DFT results

Ce3Pt4 (R-3) | r2SCAN | μ_Ce: 0.86 Bohr magnetons
LiTiP2O7 (lithium titanium pyrophosphate) (#4) | r2SCAN+U | μ_Ti: 0.71 Bohr magnetons
V3CoRh6 (#11) | r2SCAN | μ_Co: -1.96 Bohr magnetons
NaTl2CrBr6 (P21/c) | r2SCAN+U+rVV10 | μ_Cr: 2.90 Bohr magnetons
Mg2Ni3Ir (#194) | r2SCAN | μ_Ni: 0.44 Bohr magnetons | μ_Ir: 0.26 Bohr magnetons
Ba2Ca3Ag2 (C2/m) | r2SCAN | μ_Ba: 0.04 Bohr magnetons
Ti3V2W(PO4)6 (#146) | r2SCAN+U | μ_W: 1.44 Bohr magnetons
LaScSb (#139) | r2SCAN+rVV10 | μ_La: 0.33 Bohr magnetons | μ_Sc: 0.66 Bohr magnetons | μ_Sb: -0.05 Bohr magnetons
Cs3Zn2CoF9 (#166) | r2SCAN+U | μ_Co: 2.63 Bohr magnetons
TiMn6Ge6 (P6/mmm) | r2SCAN | μ_Ti: -0.52 Bohr magnetons | μ_Mn: 2.43 Bohr magnetons
K3PaCl7 (Cm) | r2SCAN+rVV10 | μ_Pa: 0.92 Bohr magnetons
LaCo6Sn4 (P-6m2) | r2SCAN | μ_La: -0.06 Bohr magnetons
Hf3Fe8In (#160) | r2SCAN | μ_In: -0.09 Bohr magnetons
Ba2MnAlTe5 (#36) | r2SCAN+rVV10 | μ_Mn: 4.19 Bohr magnetons
KPuSn2F8 (#2) | r2SCAN+U | μ_Pu: 4.33 Bohr magnetons
Mn2VO3(PO4) (#8) | r2SCAN+U | μ_Mn: 4.13 Bohr magnetons | μ_V: 0.24 Bohr magnetons
CrF3 (chromium trifluoride) (#12) | r2SCAN+U+rVV10 | μ_Cr: 2.42 Bohr magnetons [measured: CrF3 (R-3c): ordered moment = 3 μB (for Cr, 4.2 K)]
BaYbFe4O7 (P21) | r2SCAN+U | μ_Yb: 0.79 Bohr magnetons
V2CoSi (#40) | r2SCAN | μ_Co: 0.85 Bohr magnetons
K2AlF6 (#164) | r2SCAN | μ_F: 0.16 Bohr magnetons
EuBr2 (P-3m1) | r2SCAN+rVV10 | μ_Eu: 6.89 Bohr magnetons
Pa3NpN7 (Cmcm) | r2SCAN | μ_Np: 1.07 Bohr magnetons
YTiSn (#129) | r2SCAN | μ_Y: -0.17 Bohr magnetons | μ_Ti: 0.83 Bohr magnetons
Co2Sc3B2N3 (#139) | r2SCAN | μ_Co: 0.18 Bohr magnetons
UCoAl (#189) | r2SCAN | μ_U: 1.79 Bohr magnetons
VNi5 (#65) | r2SCAN | μ_V: -0.08 Bohr magnetons
Ca2PtScO6 (#14) | r2SCAN | μ_Pt: 0.32 Bohr magnetons
Ac2CdRuO6 (#14) | r2SCAN | μ_Ru: 1.16 Bohr magnetons
TiFe3Co4 (#47) | r2SCAN | μ_Ti: -0.31 Bohr magnetons
Ag5MnCl12 (C2/m) | r2SCAN+rVV10 | μ_Mn: -2.98 Bohr magnetons
Sr2GaMoO6 (#14) | r2SCAN+U | μ_Mo: 0.53 Bohr magnetons
NiRhO4 (P2/m) | r2SCAN+U | μ_Ni: -1.06 Bohr magnetons | μ_Rh: 0.47 Bohr magnetons